Cs2PuO2Cl4 (C2/m, No. 12), (001) surface plane, 17.7 Å thin film by LDA+U → maximum atom-resolved spin moment 1.714 Bohr magnetons
NiBi2O6 (P42/mnm, No. 136), (001) surface plane, 4.9 Å thin film by DFT (LDA) → work function Φ 5.3 eV
SrAuP (I-4m2, No. 119) by hybrid DFT (HSE06) (remark: doubtful: it includes the strain energy of another functional's geometry) → E_f -0.9 eV atom⁻¹
Mg5Y (R32, No. 155), Mg_{Y}^{×} center, 24-site supercell, μ_Mg at the Mg-rich limit by DFT (PBEsol) → formation enthalpy 0.0 eV
SnPtSSe3 (Cm, No. 8), 2D sheet, 1 ML by vdW-DF2 (remark: doubtful) → VBM depth below vacuum 6.2 eV
La2NiAl4Ge2 (I4/mmm, No. 139), (101) surface plane, 8.3 Å thin film by hybrid DFT (HSE06) → DOS near EF (about ±0.2 eV) 0.366 states/eV per atom
YPt4GaAl2 (R-3m, No. 166), V_{Ga}^{×} center, vs. pure elements, 32 atoms/cell by SevenNet-0 (machine-learned potential) → formation enthalpy 1.0 eV
CoCuAl2 (Fm-3m, No. 225), (110) surface plane, 4.1 Å thin film by hybrid DFT (HSE06) → DOS near EF (about ±0.2 eV) 0.341 states/eV per atom
LaPd2GaGe (P4/nmm, No. 129), (100) surface plane, 8.6 Å thin film by DFT (r2SCAN) → mean distance to the closest neighbouring atom 2.623 Å, slab thickness d between the centres of the outermost atoms 6.647 Å, minimum interatomic distance 2.451 Å
SrTeO4 (P2/c, No. 13), (010) surface plane, 6.0 Å thin film by hybrid DFT (HSE06) → EA 2.6 eV
ScSeCl, V_{Se}^{×} center in a sheet, 36 atoms per supercell by r²SCAN+D3(BJ)-ATM (remark: doubtful) → total spin magnetic moment of the cell 0.500 Bohr magnetons, maximum atom-resolved spin moment 0.062 Bohr magnetons
InSbS (C2/m), sheet, 2 layers by r²SCAN+D4 → harmonic mean of the directional hole effective masses 1.083 m₀
TiV3Ru2Si4 (Amm2, No. 38) by DFT (r2SCAN) → mean atomic volume 14 Å^3/atom
HfZrTa2Si2, thin film exposing the (100) face, ca. 8 Å thick by hybrid DFT (HSE06) → computed band-gap energy 0.0 eV
SrMgPd2Ga (I-4m2, No. 119) by DFT (PBEsol) → E_f -0.6 eV atom⁻¹
Ca5As3 (P63/mcm, No. 193), Na_{Ca} center (14-fold site), substitution level 1/20 by DFT (r2SCAN) → unit-cell edge length a 8.548 Å, c 6.692 Å, average distance from the impurity site to the 14 nearest atoms 3.342 Å, ΔV_atom/V_atom -0.478 %